[GGA-PBEsol] Sn2BaS5 [Pccn]: heat of formation = -0.89 eV per atom
[MACE-MPA-0 (a learned potential that was trained on PBE), at its own relaxed structure and not DFT's] B11 AuTi: heat of formation = -0.43 eV per atom